Calculated properties

Within r2SCAN+rVV10, a surface Co atom (bonded to 9 Co, and to 2 C of the adsorbate; 0.1 Å above the adsorbate-free surface's top heavy atom; one of 2 alike) beside reacted PhSH (split into C6H5S (on Co) and H (on Co)) on uncovered (0001) face of cobalt (surface concentration Γ = 1.19 nm⁻²) (remark: other products may be lower) is found to have a Co-Co bond length (min) of 2.44 angstrom, a max. Co-Co bond distance of 2.58 angstrom, a minimum Co–C bond distance to the adsorbed species of 2.04 angstrom and a d_max(Co–C_ads) of 2.36 angstrom.